Calculated properties

compound	case	theory	remark	result
metathesis reaction TaH$_{2}$Cl$_{3}$ + BH$_{3}$ → TaH$_{3}$Cl$_{2}$ + BH$_{2}$Cl in the gas phase	-	collision-limit rate theory on CCSD(T)//ωB97X-D3(BJ)	not checked against measurements; no saddle was found, and the real rate may be far lower; the pair may be trapped as a complex	log10 rate constant (upper bound, cm3 molecule-1 s-1, 100 °C, high-P limit) -15.2; log10 rate constant (upper bound, cm3 molecule-1 s-1, 200 °C, high-P limit) -13.6; log10 rate constant (upper bound, cm3 molecule-1 s-1, 300 °C, high-P limit) -12.6; log10 rate constant (upper bound, cm3 molecule-1 s-1, 400 °C, high-P limit) -11.9
CH$_{3}$OH* → CH$_{3}$O* + H* on Ru(0001) already carrying 2.0 × 10¹⁴ CH$_{2}$CHCHCH$_{2}$/cm²	1.02 nm² cell	harmonic transition-state theory on optB88-vdW//rev-vdW-DF2	the same calculation in rev-vdW-DF2 missed its lab check on clean surfaces' barriers	log10(k$_{f}$/s⁻¹) at 200 °C 8.6; log10(k$_{f}$/s⁻¹) at 300 °C 9.3; log10(k$_{f}$/s⁻¹) at 400 °C 9.9; log10 k$_{b}$ (s⁻¹ per site, unit coverages) at 300 °C 3.1
elementary step HCHO* → HCO* + H* on EtCp-covered Ir(111) (1.9 EtCp nm⁻²)	1.61 nm² cell	RPBE//rev-vdW-DF2	the saddle is mainly another motion than the bond's breaking; the clean surface's cell may differ in width; the clean surface's value is doubtful	difference in gas-referenced transition-state energy between the covered and clean surfaces (covered − clean) 0.31 eV
cleavage of N(CH$_{3}$)$_{3}$* into CH$_{3}$N(CH$_{2}$)CH$_{3}$* and H* on the Al/Cu-terminated (101) surface of θ-phase CuAl$_{2}$	-	optB88-vdW//rev-vdW-DF2	the same calculation in rev-vdW-DF2 missed its lab check	activation energy from the adsorbed reactant 1.65 eV; E$_{TS}$ relative to the gas-phase reactant 0.55 eV